{"compound": "Zn₅Lu₆Si", "space_group": "Cmmm, no. 65", "method": "DFT-r2SCAN", "crystallographic density Dx [g/cm^3]": 9.457, "⟨dNN⟩ [Å]": 2.934, "unit-cell parameter a [Å]": 4.871, "unit cell dimension b [Å]": 14.70, "cell length c [Å]": 6.890, "Lu–neighbour distance averaged over the 8 closest atoms [Å]": 2.990}
{"compound": "ordered Zr₂Ge₀.₅Si₀.₅", "space_group": "P4/mcc, no. 124", "method": "DFT-HSE06", "calculated bandgap energy [eV]": 0.00}
{"compound": "Pb₂CaBr₆", "system": "2D sheet", "method": "rev-vdW-DF2", "valence band maximum below the vacuum level [eV]": 7.17}
{"compound": "NiPt₂Co", "space_group": "I4/mmm, no. 139", "method": "r2SCAN+rVV10", "remark": "doubtful: it includes the strain energy of another functional's geometry", "heat of formation [eV atom⁻¹]": -0.14}
{"compound": "TiZrGe(001)", "space_group": "I4/mmm, no. 139", "system": "7.4 Å thick film", "method": "HISS", "remark": "doubtful: it includes the strain energy of another functional's geometry", "specific surface energy [J/m²]": 1.77}
{"compound": "Pb₃PdNi₂Lu₃", "space_group": "P6̄2m, no. 189", "method": "DFT-r2SCAN", "crystallographic density Dx [g/cm^3]": 12.26, "⟨dNN⟩ [Å]": 2.813, "unit-cell parameter a [Å]": 7.423, "cell length c [Å]": 3.890, "Ni–neighbour distance averaged over the 9 closest atoms [Å]": 2.893, "Pd–neighbour distance averaged over the 9 closest atoms [Å]": 2.879}
{"compound": "CoSc₄Sb(001)", "space_group": "C2/c, no. 15", "system": "12.6 Å thick film", "method": "PET-OMat-S+D3(BJ) (machine-learned potential)", "specific surface energy [J/m²]": 1.63}
{"compound": "AlZr₂Mg", "space_group": "P4/mmm, no. 123", "system": "neutral Zr vacancy (V_Zr), 36 atoms per supercell, pure elements as reference", "method": "DFT-PBEsol", "ΔEf [eV]": 2.23}